Simulation summary

TiReSi in P-62m; DFT-LDA; density of states within about 0.2 eV of the Fermi energy 0.251 states/eV per atom
SbB2P3 in P3m1; DFT (PBE); density of states within about 0.2 eV of the Fermi energy 0.174 states/eV per atom
rock-salt SnAs in Fm-3m; DFT (PBEsol) (remark: doubtful); density of states within about 0.2 eV of the Fermi energy 0.329 states/eV per atom
VN in P63mc; DFT (PBE); density of states within about 0.2 eV of the Fermi energy 0.474 states/eV per atom
NaTl-type NaIn; DFT (PBEsol); density of states within about 0.2 eV of the Fermi energy 0.257 states/eV per atom; Fermi-surface average of vF 7.422 10⁵ m/s
Cd2CuTi in P4/mmm, at 16 GPa; DFT (PBE); density of states within about 0.2 eV of the Fermi energy 1.117 states/eV per atom; Fermi-surface average of vF 3.078 10⁵ m/s
CaPd5 in P6/mmm, cell parameters taken from CaCu5; DFT (PBE); density of states within about 0.2 eV of the Fermi energy 0.660 states/eV per atom
NbSeTe in P63mc; r2SCAN meta-GGA; density of states within about 0.2 eV of the Fermi energy 0.954 states/eV per atom
ZrTiSi4 in F222; r2SCAN meta-GGA; density of states within about 0.2 eV of the Fermi energy 0.334 states/eV per atom
Hf3AlC in Pm-3m; rSCAN; density of states within about 0.2 eV of the Fermi energy 0.466 states/eV per atom
α-SnO, -2.25% biaxial strain parallel to (001), zero out-of-plane strain; TPSS; density of states within about 0.2 eV of the Fermi energy 0.072 states/eV per atom
Ni6CuAl in P4/mmm, +5.4% shear strain between [001] and [110]; r2SCAN meta-GGA; density of states within about 0.2 eV of the Fermi energy 0.824 states/eV per atom; spin polarization near EF -54.33 %; largest local spin magnetic moment μ_spin 0.570 μ_B